Simulation summary

Calculations on MnP-type PdGe [Pnma] (element: Pd) with r2SCAN, harmonic yield a root-mean-square displacement of Pd along one axis at 298 K by r2SCAN of 0.083 Å.